LaPt2In7 in I4/mmm by r2SCAN → density of states at the Fermi level 0.31 per eV per atom
Ba2LaRh9 in R-3m by r2SCAN → density of states at the Fermi level 0.92 per eV per atom